First-principles data

Mercury replacing indium (next to 4 N) in In4 N3 P1 [Pmm2, no. 25] (6.25% Hg doping) was studied in DFT-r2SCAN, where its lattice constant a equals 3.630 Å, its length of lattice vector b equals 7.478 Å, its cell length c equals 5.272 Å, its avg. dopant–NN distance (4 neighbors) equals 2.356 Å and its ΔV_atom/V_atom equals 0.724 %.
Within DFT-PBE, the (110) facet of thortveitite-type indium disilicate (5.2-Å-thick slab) is found to have a valence band maximum below the vacuum level of 7.25 eV.
F substituting for O (3-fold site) in TiO2 [Pnma] (12.5% F) was studied in DFT-PBEsol, where its lattice constant a equals 5.975 Å, its length of lattice vector b equals 3.826 Å, its cell length c equals 8.924 Å, its avg. dopant–NN distance (3 neighbors) equals 2.026 Å and its ΔV_atom/V_atom equals 3.440 %.
Cadmium replacing aluminum (site 3 of 3) in Al3 Lu1 N4 [P3m1, no. 156] (16.7% Cd doping) was studied in DFT-PBEsol, where its lattice constant a equals 3.257 Å, its cell length c equals 10.85 Å, its avg. dopant–NN distance (4 neighbors) equals 2.221 Å and its ΔV_atom/V_atom equals 5.245 %.
The (010) facet of Nb1 O4 V1 [P2₁/c, no. 14] (4.7-Å-thick slab) was studied in r2SCAN+D3(BJ), where its total magnetic moment per atom equals 0.33 Bohr magnetons per atom.
Within LDA (VWN), the (112̄0) facet of TaN (tantalum mononitride) [P6̄m2, no. 187] (7.3-Å-thick slab) is found to have a density of states within about 0.2 eV of the Fermi energy of 0.533 states/eV per atom.
Within PET-OMat-S+D3(BJ) (machine-learned potential), Cd2 Cl6 Hg1 [C2/m, no. 12] is found to have a formation enthalpy of -1.17 eV per atom.
The (11-20) surface of LuF3 [P-3m1] (5.8 Å film) was studied in DFT-PBEsol, where its valence band maximum below the vacuum level equals 7.52 eV.
The (010) surface of Ga5P2As3 [Cm] (5.9 Å film) was studied in revPBE (remark: doubtful: it includes the strain energy of another functional's geometry), where its E_surf equals 0.58 J/m^2.
Within WC, silicon replacing gallium (site 4 of 4) in ordered Ga₀.₅Al₀.₅P₀.₃₇₅As₀.₆₂₅ [Pm, no. 6] (substituted fraction x = 1/8) is found to have a calculated max. energy gap near EF of 0.601 eV and a calculated E_gap (HOMO-LUMO) of 0.000 eV.
C6 Si5 Sn1 [Pm, no. 6] was studied in GFN1-xTB (tight binding), where its volume per atom equals 11.5 Å3/atom.
The (100) surface of MgZnO2 [Cmmm] (3.9 Å film) was studied in DFT-PBE (remark: doubtful: it includes the strain energy of another functional's geometry), where its E_surf equals 3.03 J/m^2.
Within DFT (LDA), a free-standing 2D crystal of GaTe (gallium(II) telluride) is found to have a calculated band-gap energy of 0.94 eV.
Within HSE06@PBE, the (110) facet of Cs2 Pd1 Pt2 Se4 [Fmmm, no. 69] (5.7-Å-thick slab) (remark: doubtful: the cells may differ in a second way, such as a distortion that only some of them made, so their differences needn't come from the stated change) is found to have a conduction band minimum below the vacuum level of 3.09 eV.
Nb4C3N [Pm-3m] was studied in DFT-PBEsol, where its volume per atom equals 10.9 Å3/atom.
Within DFT-PBE, B2 Cu1 Ir2 Pd1 [Cc, no. 9] is found to have a density of states within about 0.4 eV of the Fermi energy of 0.361 states/eV per atom.
Iron replacing iridium in rutile-type iridium dioxide (substituted fraction x = 1/8) was studied in DFT-PBEsol, where its density of states within about 0.4 eV of the Fermi energy equals 0.513 states/eV per atom, its spin polarization near the Fermi level equals -3.09 %, its total magnetic moment per cell equals 1.09 Bohr magnetons and its max. atomic spin moment ms equals 1.050 Bohr magnetons.
A free-standing 2D crystal of VSe₂ (vanadium diselenide) [P3̄m1, no. 164] (thickness 1 layer) was studied in PBE+D3(BJ) (remark: not the ground state), where its mean nearest-neighbour (NN) spacing equals 2.476 Å, its thickness excluding van der Waals radii equals 3.177 Å and its lattice constant a equals 3.289 Å.
chalcopyrite copper gallium telluride was studied in WC, where its calculated band-gap energy equals 0.43 eV. In experiments on CuGaTe2 (I-42d), the band gap is 1.23 eV (chalcopyrite).
Within DFT-PBEsol, a free-standing 2D crystal of ordered NbS₀.₅Te₁.₂₅Se₀.₂₅ is found to have an enthalpy of mixing from the two-dimensional end members Nb₂SSe₃ and Nb₂STe₃ of the same structure type of -5.290 meV/atom.
Within DFT-r2SCAN, Ge4Te3Se [R3m] is found to have an elastic stiffness constant C33 of 30.63 GPa, an elastic stiffness constant C44 of 29.41 GPa, a maximum zone-centre vibrational frequency of the computational cell of 179.1 cm⁻¹, a formation energy referenced to the R3m phases of GeTe and GeSe of 10.29 meV/atom, a Poisson's ratio (Voigt–Reuss–Hill average) of 0.218 and a polycrystalline longitudinal sound velocity of 3.328 km/s.
Within DFT-PBEsol, the (010) facet of Al1 Au1 [P2₁/m, no. 11] (7.0-Å-thick slab) is found to have a calculated band-gap energy of 0.00 eV. Measurements on bulk Al1 Au1 (monoclinic B31, P21/m) find a band gap of 0 eV (metallic, no gap).
Within PBE+D2, the (001) facet of B20 ruthenium monosilicide (11.7-Å-thick slab) (remark: doubtful: it includes the strain energy of another functional's geometry) is found to have an E_surf of 2.76 J/m^2.
Al substituting for Ti in Pb3ZrTi2O9 [Cmm2] (1 in 4) was studied in DFT-PBE, where its substitution energy E_sub equals 2.86 eV.
Within AM05, ordered Mg₀.₂₅Zn₀.₇₅O [Pm, no. 6] is found to have a formation enthalpy of -1.72 eV per atom.
The (101̄0) facet of N3 Nb1 Ta2 [P6̄2m, no. 189] (8.9-Å-thick slab) was studied in DFT-PBE, where its E_surf equals 3.10 J/m^2.
Within DFT (LDA), the (112̄0) facet of ZnSiN₂ (zinc silicon nitride) [P3m1, no. 156] (7.7-Å-thick slab) is found to have a conduction band minimum below the vacuum level of 4.51 eV.
Within r2SCAN+rVV10, N substituting for O (site 1 of 3) in WIr3O8 [Cmmm] (1 in 16) is found to have a density of states within about 0.4 eV of the Fermi energy of 0.369 states/eV per atom.
Within PBE+D3(BJ), S4 Se2 Sn3 [C2/m, no. 12] is found to have a lattice constant a of 13.51 Å, a length of lattice vector b of 3.725 Å, a cell length c of 8.687 Å, a density of 5.023 g/cm^3, a mean nearest-neighbour (NN) spacing of 2.602 Å and a cell angle beta (conventional cell) of 103.8 °.
ordered Al₁.₂₅In₀.₇₅O₃ [P1, no. 1] was studied in SevenNet-0 (machine-learned potential), where its shear sound speed (polycrystalline) equals 3.921 km/s and its elastic Debye temperature θD equals 607.5 K.
Within DFT-r2SCAN, the neutral nitrogen vacancy (next to 2 Hf, 2 Nb and 2 Zr) in Hf2 N6 Nb1 Zr3 [P2/m, no. 10] (periodic cell with 24 atoms) is found to have a mean outward displacement of first-shell atoms from the defect site of 0.015 Å and a displacement d_max of the most displaced host atom of 0.038 Å.
Within DFT-PBEsol, aluminum replacing silicon (next to 4 Ge) in C3 Ge3 Si4 Sn2 [Pmm2, no. 25] (substituted fraction x = 1/8) is found to have a lattice constant a of 3.570 Å, a length of lattice vector b of 11.22 Å, a cell length c of 5.137 Å, an avg. dopant–NN distance (4 neighbors) of 2.386 Å and a ΔV_atom/V_atom of 0.434 %.